DFT results

[r2SCAN meta-GGA] As4 Cd1 Ge2 Sn1 in P1: volume = 25.6 Å³ per atom